## monoclinic Ga2Si2O7 [#15]
an optimally tuned hybrid with spin-orbit coupling results
calculated E_gap: 7.69 eV

## tetragonal ZnIn2SnP4 [#121]
HSE06 results
calculated smallest valence-to-conduction band separation at the same k-point: 1.46 eV
calculated band gap with SOC: 1.43 eV

## Y5Co2Te2 [Cmcm]
r²SCAN results
volume per atom: 25.2 Å³ per atom

## orthorhombic CaPtSb [#62], neutral V_Sb defect
r²SCAN results
total magnetic moment change ΔM upon vacancy formation: 0.00 μB

## trigonal Rh2GaGe2 [#164]
r²SCAN results
formation energy: -0.44 eV atom⁻¹

## hexagonal PrRhIn [#189]
r²SCAN results
density: 8.72 g/cc
energy above the convex hull of competing phases: 7 meV atom⁻¹
D(EF): 0.73 per eV per atom

## hexagonal Hf3Ru3SnAs2 (20-21) surface [#189]
r²SCAN results
E_vac − EF: 4.22 eV

## rhombohedral PbZrO3 [#148]
HSE06 results
calculated E_gap: 3.87 eV

## TiS5 [Cmcm]
rev-vdW-DF2 results
net spin moment: 0.00 μB/atom

## orthorhombic CaLu2O4 [#62]
HSE06 results
calculated E_gap: 5.32 eV

## tetragonal Mg8Ag4Cd [#139]
r²SCAN results
formation energy: -0.08 eV atom⁻¹

## orthorhombic Hf4BN2 [#63]
r2SCAN+rVV10 results
bulk modulus B0: 223 GPa

## Y20Si11Bi [Amm2], dilute Bi solute
r²SCAN results
enthalpy of solution of the dopant: -2.24 eV
enthalpy of solution of the dopant at saturation: 0.19 eV
change in supercell volume induced by a single dopant atom: 11.4 Å^3
binding energy E_bind between a dopant atom and a vacancy: 0.00 eV

## monoclinic MgSc5N6 [#12]
r²SCAN results
modulus of elasticity in shear: 137 GPa
E-modulus: 334 GPa

## cubic Ca2Sn (111) surface [#225]
r2SCAN+rVV10 results
ionization potential: 3.11 eV

## monoclinic LiBa3N [#12], nonmagnetic calculation
r²SCAN results
volume per atom: 40.9 Å³ per atom

## TiV3O6 [R3], neutral O vacancy
r²SCAN results
total magnetic moment change ΔM upon vacancy formation: 0.00 μB

## cubic In4SbAs3 [#215], H_i defect
the study of a defect (r2SCAN+rVV10, against HSE06's band edges) results
formation energy of the defect with the Fermi level at mid-gap, under growth conditions that favour it: 1.35 eV

## Y16TiRh15 [Fm-3m], dilute Ti solute
r²SCAN results
remark: with the Ti on Y
enthalpy of solution of the dopant: -0.45 eV
enthalpy of solution of the dopant at saturation: 0.61 eV
change in supercell volume induced by a single dopant atom: -10.1 Å^3
binding energy E_bind between a dopant atom and a vacancy: -0.03 eV

## trigonal La4Se2Cl3 [#164]
r2SCAN+rVV10 results
calculated E_gap: 0.00 eV

## monoclinic BiV47N24 [#8], single bismuth impurity atom
r²SCAN results
enthalpy of solution of the dopant: 6.12 eV
enthalpy of solution of the dopant at saturation: 6.12 eV
change in supercell volume induced by a single dopant atom: 12.7 Å^3
binding energy E_bind between a dopant atom and a vacancy: 2.78 eV

## U2ScNi9 [R3m], (01-18) surface
r²SCAN results
surface energy γ: 2.04 J/m²

## Sr4CuFe3O12 [P4/mmm]
r2SCAN+U results
density: 5.66 g/cc
energy above the convex hull of competing phases: 41 meV atom⁻¹
D(EF): 0.28 per eV per atom

## Mn5O8 [C2/m]
r2SCAN+U results
modulus of elasticity in shear: 60 GPa
E-modulus: 161 GPa